Computed values

SnCdPb2Se4 (P2/m, No. 10) | r²SCAN | mean bond length at the Se site for 6-fold coordination 3.010 Å